Simulation summary

According to transition-state theory on rev-vdW-DF2//r2SCAN+rVV10 (no better than guessing on published processes), the initial uptake of bis(cyclopentadienyl)dihydridomolybdenum with no inhibitor on bare ruthenium(0001) versus amorphous SiO2, OH coverage 4.1 nm⁻² (precursor partial pressure 10 Pa) (remark: this method missed its lab check on sticking probabilities; first steps on ideal surfaces, not a film's selectivity; one patch of a glass that a learned potential made; the slab has a lower form; this approach missed its lab check on selectivity; uptake on Ru(0001) may be too high; uptake on SiO2 may be too high) has a log10 of the ratio of the uptake rate on Ru(0001) to that on SiO2 at 350 °C of 6.5.